Computed values

TiCl → Ti + Cl (gas phase) by PBE0-D3(BJ)//ωB97X-D3(BJ) (remark: not checked against measurements; a ground state's spin is unsure) => BDE at 0 K 4.70 eV
the gas-phase dissociation AlMe2(SiMe3) → AlMe(SiMe3) + CH3 by B2GP-PLYP-D3(BJ)//ωB97X-D3(BJ) (remark: not checked against measurements) => BDE at 0 K 3.33 eV
cleavage of the SbClBr–Cl bond in gas-phase SbCl2Br by CCSD(T)//ωB97X-D3(BJ) (remark: not checked against measurements) => BDE at 0 K 3.31 eV
gas-phase dissociation AuMe(PMe3) → AuMe + PMe3 by ωB97M-V//ωB97X-D3(BJ) (remark: not checked against measurements) => BDE at 0 K 2.00 eV
cleavage of the SbBr–Br bond in gas-phase SbBr2 by B2GP-PLYP-D3(BJ)//ωB97X-D3(BJ) (remark: not checked against measurements) => BDE at 0 K 2.65 eV
gas-phase dissociation SnCp → Sn + Cp by CCSD(T)//ωB97X-D3(BJ) (remark: not checked against measurements; an atom's spin-orbit lowering may be too small) => BDE at 0 K 2.38 eV
cleavage of the ReOF–O bond in gas-phase ReO2F by B2GP-PLYP-D3(BJ)//ωB97X-D3(BJ) (remark: not checked against measurements) => BDE at 0 K 7.15 eV
gas-phase dissociation InMe2(SiCl3) → InMe2 + SiCl3 by PBE0-D3(BJ)//ωB97X-D3(BJ) (remark: not checked against measurements) => BDE at 0 K 2.73 eV
gas-phase dissociation Ir(MeCp)(cod) → Ir(MeCp) + cod, cod: 1,5-cyclooctadiene by PBE0-D3(BJ)//ωB97X-D3(BJ) (remark: not checked against measurements) => BDE at 0 K 5.37 eV
the gas-phase dissociation Rh(acac)(C2H4)2 → Rh(acac)(C2H4) + C2H4, acac: acetylacetonato by PBE0-D3(BJ)//ωB97X-D3(BJ) (remark: not checked against measurements) => BDE at 0 K 1.77 eV
cleavage of the GaClI–Cl bond in gas-phase GaCl2I by PBE0-D3(BJ)//ωB97X-D3(BJ) (remark: not checked against measurements) => BDE at 0 K 3.97 eV
gas-phase dissociation TeMe(NCO) → Te(NCO) + CH3 by PBE0-D3(BJ)//ωB97X-D3(BJ) (remark: not checked against measurements) => BDE at 0 K 2.23 eV
the gas-phase dissociation BCl2(NHtBu) → BCl(NHtBu) + Cl by ωB97M-V//ωB97X-D3(BJ) (remark: not checked against measurements) => BDE at 0 K 5.21 eV
cleavage of the PdCl–Cl bond in gas-phase PdCl2 by CCSD(T)//ωB97X-D3(BJ) (remark: not checked against measurements) => BDE at 0 K 2.19 eV
cleavage of the RhOI–I bond in gas-phase RhOI2 by r2SCAN-D4//ωB97X-D3(BJ) (remark: not checked against measurements) => BDE at 0 K 2.29 eV
vapor-phase Ti(SiH3)4 splitting into neutral Ti(SiH3)3 and SiH3 fragments by CCSD(T)//ωB97X-D3(BJ) (remark: not checked against measurements) => BDE at 0 K 1.88 eV
gas-phase dissociation Si(tBu)F2 → SiF2 + tBu by B2GP-PLYP-D3(BJ)//ωB97X-D3(BJ) (remark: not checked against measurements) => BDE at 0 K 1.43 eV
the gas-phase dissociation Hnacnac → CH3NHCCHC(CH3)NCH3 + CH3, parent molecule: N,N'-dimethyl-2,4-pentanediimine (enamine) by B2GP-PLYP-D3(BJ)//ωB97X-D3(BJ) (remark: not checked against measurements) => BDE at 0 K 4.23 eV
gas-phase dissociation MoEtCl4 → MoEtCl3 + Cl by PBE0-D3(BJ)//ωB97X-D3(BJ) (remark: not checked against measurements) => BDE at 0 K 2.16 eV
Fe(NO) → Fe + NO (gas phase) by B2GP-PLYP-D3(BJ)//ωB97X-D3(BJ) (remark: not checked against measurements; a ground state's spin is unsure) => BDE at 0 K 0.63 eV
cleavage of the MoCl4(NCO)–Cl bond in gas-phase MoCl5(NCO) by ωB97M-V//ωB97X-D3(BJ) (remark: not checked against measurements; far from the other functionals) => BDE at 0 K 1.02 eV
gas-phase dissociation Ta(NtBu)H3 → TaH3 + NtBu by B2GP-PLYP-D3(BJ)//ωB97X-D3(BJ) (remark: not checked against measurements) => BDE at 0 K 6.99 eV
cleavage of the CF3C(O)C(CF3)2–F bond in gas-phase C5F10O, parent molecule: perfluoro(3-methyl-2-butanone) by ωB97M-V//ωB97X-D3(BJ) (remark: not checked against measurements) => BDE at 0 K 4.44 eV
gas-phase dissociation MoCl4(OtBu) → MoCl3(OtBu) + Cl by r2SCAN-D4//ωB97X-D3(BJ) (remark: not checked against measurements) => BDE at 0 K 2.60 eV
the gas-phase dissociation TeHCl → TeH + Cl by ωB97M-V//ωB97X-D3(BJ) (remark: not checked against measurements) => BDE at 0 K 2.46 eV
gas-phase dissociation Si(NMe2)(OMe) → Si(OMe) + NMe2 by PBE0-D3(BJ)//ωB97X-D3(BJ) (remark: not checked against measurements) => BDE at 0 K 3.81 eV
the gas-phase dissociation MoCp(OMe) → Mo(OMe) + Cp by PBE0-D3(BJ)//ωB97X-D3(BJ) (remark: not checked against measurements) => BDE at 0 K 4.06 eV
gas-phase dissociation Pd(allyl)H → Pd(allyl) + H by r2SCAN-D4//ωB97X-D3(BJ) (remark: not checked against measurements) => BDE at 0 K 2.86 eV
the gas-phase dissociation ZrMe2 → ZrMe + CH3 by PBE0-D3(BJ)//ωB97X-D3(BJ) (remark: not checked against measurements; a ground state's spin is unsure) => BDE at 0 K 3.07 eV
gas-phase dissociation HfCpBr3 → HfCpBr2 + Br by r2SCAN-D4//ωB97X-D3(BJ) (remark: not checked against measurements) => BDE at 0 K 4.35 eV
vapor-phase Si(CF3)4 splitting into neutral Si(CF3)3 and CF3 fragments by r2SCAN-D4//ωB97X-D3(BJ) (remark: not checked against measurements) => BDE at 0 K 3.25 eV
gas-phase dissociation Si(OMe)2(OiPr) → Si(OMe)(OiPr) + OCH3 by r2SCAN-D4//ωB97X-D3(BJ) (remark: not checked against measurements) => BDE at 0 K 2.89 eV